DFT-PBEsol predicts that rock-salt RbI (space group Fm-3m, No. 225) has a reciprocal of the direction-averaged inverse hole effective mass of 0.975 m₀.

DFT (LDA) gives Pd$_{3}$As (space group I-4, No. 82) an atomic volume of 14.6 Å³/atom.